## reconstructed OH-terminated amorphous InGaZnO<sub>4</sub> after addition of HCl at 1.7 per nm², recoil ejection of GaCl from the surface, entire GaCl fragment knocked perpendicularly away from the surface, initially held by 3 Ga–O bonds with its Ga atom 1.71 Å lower than the highest atom, lateral cell area 1.16 nm², 0 K
r²SCAN molecular dynamics results
remark: not checked against measurements; may be off, as the trajectory didn't conserve energy well; a learned potential made the glass
outward translational energy of desorbed GaCl(OH)<sub>2</sub> (estimated, 9.045 eV recoil): 0.01 eV